Calculated properties

Crystal	Space group	Case	Method	Remark	Result
Al2RhRu2Ti	Cmmm	-	BEEF-vdW	-	E_form -0.86 eV per atom
LaBiO2Cl2	P4mm	-	PBEsol	-	G_H 33.43 GPa; E_VRH 87.23 GPa; elastic tensor component C11 139.3 GPa; elastic tensor component C12 60.39 GPa; elastic tensor component C13 50.64 GPa
MgSc2Pd3	P4/mmm	at 5 GPa	r2SCAN	-	unit-cell edge length a 3.236 Å; lattice constant c 9.469 Å; density 7.259 g cm⁻³; ⟨d_NN⟩ 2.770 Å; d_min(Pd–first shell) 2.751 Å; longest center-to-vertex distance in the Pd coordination polyhedron 3.236 Å
Ir3Rb2CsTe6	Cm	-	optB88-vdW	doubtful	CBM effective mass 0.26 mₑ
ordered In0.2Ga0.8N	R3m	-	GFN1-xTB (tight binding)	without LO-TO splitting	top zone-centre optical mode 513 cm⁻¹
Na2TlInBr4	P2/m	-1.5% uniaxial strain along [100]	r2SCAN	-	strain energy 0.355 meV/atom; axial stress under uniaxial loading (tensile positive) -0.241 GPa
Mg3CaO4	Cmmm	-	r2SCAN	-	volume per atom 10.4 Å^3/atom
ZnMgCs2STe2	Cm	-	PBEsol	-	E_form -0.99 eV per atom
PdO2F	C2221	-	PBEsol+DMFT	-	highest long-lived on-site d-electron moment in the paramagnetic (PM) phase 0.710 Bohr magnetons; highest instantaneous on-site magnetic moment of the d electrons 1.277 Bohr magnetons
PtLaGe2As	I4mm	-	r2SCAN+SOC	-	DOS within ~0.2 eV of E_F 0.297 states/eV per atom
VNb2B4	Immm	-	PBEsol	-	softest optical mode frequency at q = 0 (negative if unstable) 204.8 cm⁻¹
GaAgSc	P-6m2	+0.75% uniaxial strain parallel to [1-100]	r2SCAN	without LO-TO splitting	top zone-centre optical mode 210 cm⁻¹
YCl	R-3m	-	HSE06	doubtful: a missing or small moment may come from starting with too little spin, or none	softest optical mode frequency at q = 0 (negative if unstable) -223.6 cm⁻¹
ZnHgBe2Te4	Cm	-	LDA	doubtful: it includes the strain energy of another functional's geometry	E_form -0.25 eV per atom
cubic double perovskite TaAlSr2O6	-	-	HSEsol	-	calculated bandgap 5.11 eV
Ba3GeSn2O9	P-3m1	-	HSE03	-	softest optical mode frequency at q = 0 (negative if unstable) 107.4 cm⁻¹